DFT results

We ran RPBE on O diffusion along the coincidence-site-lattice interface between Cu(111) and N-terminated WC-structured TaN(0001) (4:3 coincidence cell, rotation angle 30°, TaN strained by -0.6% and -0.6%) (remark: the same calculation in r2SCAN missed its lab check; an idealized interface) and found that its energy of the substitutional O above the most stable state of O there is 0.00 eV and its energy of the interstitial O above the most stable state of O there is 0.18 eV.

When O diffusion along the coincidence interface of Mo(110) with TiN(001) (12:10 coincidence cell, rotation angle 26.2°, TiN strained by -1.9% and -4.1%) is calculated with GGA-PBEsol (remark: the same calculation in r2SCAN missed its lab check; an idealized interface), the energy of the substitutional O above the most stable state of O there is 1.24 eV and the energy of the interstitial O above the most stable state of O there is 0.00 eV.

When O diffusion along the coincidence interface of Mo(110) with N-terminated wurtzite AlN(000-1) (6:5 coincidence cell, rotation angle 19.5°, AlN strained by 1.4% and -0.6%) is calculated with RPBE (remark: the same calculation in r2SCAN missed its lab check; an idealized interface), the energy of the substitutional O above the most stable state of O there is 0.00 eV and the energy of the interstitial O above the most stable state of O there is 0.43 eV.